Simulation summary

AgCu₂Al [No. 25]
functional: r²SCAN
theoretical band gap: 0.00 eV

Al2PSb [R3m], on the lattice of Ga2PSb
functional: r²SCAN
theoretical band gap: 0.68 eV

RhPt₂Cd [No. 12]
functional: HSEsol
theoretical band gap: 0.00 eV

AgCo4Sn [F-43m]
functional: PBEsol+SOC
theoretical band gap: 0.00 eV